{"compound": "MnIrPdAl", "space_group": "I-4m2, no. 119", "method": "r2SCAN meta-GGA", "electrons per atom (filled shells, Mn 3d)": 5.5, "band centre from the Fermi level (filled shells, Mn 3d) [eV]": -3.21, "electrons per atom (filled shells, Ir 5d)": 8.3, "band centre from the Fermi level (filled shells, Ir 5d) [eV]": -3.11, "electrons per atom (filled shells, Pd 4d)": 9.3, "band centre from the Fermi level (filled shells, Pd 4d) [eV]": -3.95}
{"compound": "Sc5CoGa2", "space_group": "Pbam, no. 55", "method": "r2SCAN meta-GGA", "electrons per atom (filled shells, Sc 3d)": 1.8, "band centre from the Fermi level (filled shells, Sc 3d) [eV]": -1.47, "electrons per atom (filled shells, Co 3d)": 7.8, "band centre from the Fermi level (filled shells, Co 3d) [eV]": -2.12, "electrons per atom (filled shells, Ga 4s)": 1.3, "band centre from the Fermi level (filled shells, Ga 4s) [eV]": -6.40}
{"compound": "Ca2Rh3ZnAs4", "space_group": "P-4m2, no. 115", "method": "r2SCAN meta-GGA", "electrons per atom (filled shells, As 4p)": 3.9, "band centre from the Fermi level (filled shells, As 4p) [eV]": -4.02}
{"compound": "Ti2Co2Ir2ZnIn", "space_group": "P-4m2, no. 115", "method": "r2SCAN meta-GGA", "electrons per atom (filled shells, Ti 3d)": 2.9, "band centre from the Fermi level (filled shells, Ti 3d) [eV]": -2.36, "electrons per atom (filled shells, Co 3d)": 7.9, "band centre from the Fermi level (filled shells, Co 3d) [eV]": -1.94, "electrons per atom (filled shells, Ir 5d)": 8.1, "band centre from the Fermi level (filled shells, Ir 5d) [eV]": -3.03}
{"compound": "CeRh2Sn2", "space_group": "P4/nmm, no. 129", "method": "r2SCAN meta-GGA", "electrons per atom (filled shells, Sn 5s)": 1.3, "band centre from the Fermi level (filled shells, Sn 5s) [eV]": -7.92, "electrons per atom (filled shells, Sn 5p)": 2.6, "band centre from the Fermi level (filled shells, Sn 5p) [eV]": -3.09}
{"compound": "Y6IrAs2", "space_group": "P-62m, no. 189", "method": "r2SCAN+rVV10", "electrons per atom (filled shells, As 4p)": 3.9, "band centre from the Fermi level (filled shells, As 4p) [eV]": -3.38}
{"compound": "La2YMg2", "space_group": "Cmmm", "method": "r2SCAN meta-GGA", "electrons per atom (filled shells, La 5d)": 2.6, "band centre from the Fermi level (filled shells, La 5d) [eV]": -1.02, "electrons per atom (filled shells, La 4f)": 0.1, "band centre from the Fermi level (filled shells, La 4f) [eV]": -0.68, "electrons per atom (filled shells, Y 4d)": 2.5, "band centre from the Fermi level (filled shells, Y 4d) [eV]": -1.08}
{"compound": "C2H6AuO2PS2", "space_group": "P-1", "method": "r2SCAN+rVV10", "electrons per atom (filled shells, P 3p)": 1.4, "band centre from the valence band top (filled shells, P 3p) [eV]": -6.15, "electrons per atom (filled shells, O 2p)": 4.3, "band centre from the valence band top (filled shells, O 2p) [eV]": -5.28, "electrons per atom (filled shells, S 3p)": 4.5, "band centre from the valence band top (filled shells, S 3p) [eV]": -2.87}
{"compound": "K2PrNdSe4", "space_group": "P2/m, no. 10", "method": "r2SCAN+rVV10", "electrons per atom (filled shells, K 3p)": 6.0, "band centre from the valence band top (filled shells, K 3p) [eV]": -12.96, "electrons per atom (filled shells, Pr 5d)": 1.8, "electrons per atom (filled shells, Nd 5d)": 1.8, "electrons per atom (filled shells, Se 4p)": 4.9, "band centre from the valence band top (filled shells, Se 4p) [eV]": -1.34}
{"compound": "C17H16O2", "space_group": "P-1, no. 2", "method": "r2SCAN+rVV10", "electrons per atom (filled shells, C 2p)": 2.8, "band centre from the valence band top (filled shells, C 2p) [eV]": -4.75, "electrons per atom (filled shells, H 1s)": 0.7, "band centre from the valence band top (filled shells, H 1s) [eV]": -5.29, "electrons per atom (filled shells, O 2p)": 4.4, "band centre from the valence band top (filled shells, O 2p) [eV]": -3.85}
{"compound": "full-Heusler LiRhGa2", "method": "r2SCAN meta-GGA", "electrons per atom (filled shells, Rh 4d)": 8.5, "band centre from the Fermi level (filled shells, Rh 4d) [eV]": -2.78, "electrons per atom (filled shells, Ga 4s)": 1.1, "band centre from the Fermi level (filled shells, Ga 4s) [eV]": -7.26, "electrons per atom (filled shells, Ga 4p)": 2.2, "band centre from the Fermi level (filled shells, Ga 4p) [eV]": -3.73}
{"compound": "RbAg2CuBr4", "space_group": "Pmn2_1, no. 31", "method": "r2SCAN+rVV10", "electrons per atom (filled shells, Br 4p)": 5.6, "band centre from the valence band top (filled shells, Br 4p) [eV]": -3.52}
{"compound": "Sr6Ga2N", "space_group": "P2_1/c, no. 14", "method": "r2SCAN meta-GGA", "electrons per atom (filled shells, Ga 4s)": 1.7, "band centre from the Fermi level (filled shells, Ga 4s) [eV]": -5.50, "electrons per atom (filled shells, Ga 4p)": 3.4, "band centre from the Fermi level (filled shells, Ga 4p) [eV]": -0.78, "electrons per atom (filled shells, N 2p)": 4.9, "band centre from the Fermi level (filled shells, N 2p) [eV]": -2.08}
{"compound": "BaIrZnGa2", "space_group": "P4/mmm, no. 123", "method": "r2SCAN meta-GGA", "electrons per atom (filled shells, Ga 4s)": 1.4, "band centre from the Fermi level (filled shells, Ga 4s) [eV]": -6.73, "electrons per atom (filled shells, Ga 4p)": 2.4, "band centre from the Fermi level (filled shells, Ga 4p) [eV]": -3.12}
{"compound": "Li2PdP2O7", "space_group": "Imma, no. 74", "method": "r2SCAN meta-GGA", "electrons per atom (filled shells, Pd 4d)": 8.6, "band centre from the valence band top (filled shells, Pd 4d) [eV]": -2.28, "electrons per atom (filled shells, P 3p)": 1.1, "band centre from the valence band top (filled shells, P 3p) [eV]": -7.13, "electrons per atom (filled shells, O 2p)": 5.0, "band centre from the valence band top (filled shells, O 2p) [eV]": -4.77}
{"compound": "HfCo3Si2", "space_group": "P6/mmm, no. 191", "method": "r2SCAN meta-GGA", "electrons per atom (filled shells, Hf 5d)": 3.1, "band centre from the Fermi level (filled shells, Hf 5d) [eV]": -3.04, "electrons per atom (filled shells, Co 3d)": 8.0, "band centre from the Fermi level (filled shells, Co 3d) [eV]": -2.17, "electrons per atom (filled shells, Si 3p)": 3.0, "band centre from the Fermi level (filled shells, Si 3p) [eV]": -4.73}